Crystal  System  Method  Remark  Change in areal energy density [meV/Å^2]
single PtSe$_2$ sheet on a polar monolayer Ga$_2$Se$_3$ substrate of the α-In$_2$Se$_3$ structure type  (1×1)/(1×1) heterostructure, polar layer lattice-matched by strain, upon switching its polarization from away from to toward PtSe$_2$  rev-vdW-DF2  not checked against measurements; sensitive to the choice of valence shells  1.98